- HfSi (hafnium monosilicide) [Cmcm]: DFT (r2SCAN) resistivity at 300 K 12.0 μΩ cm